Calculated properties

According to RPBE, ordered Ta₀.₂₅Nb₀.₇₅N [C2, no. 5] has a ΔH_mix relative to NbN (I41md) and TaN (I41md) of -2.954 meV/atom.
At the BLYP level, ordered Ta₀.₇₅Nb₀.₂₅N [C2, no. 5] (remark: doubtful: it includes the strain energy of another functional's geometry) shows a ΔH_mix relative to NbN (I41md) and TaN (I41md) of -3.047 meV/atom.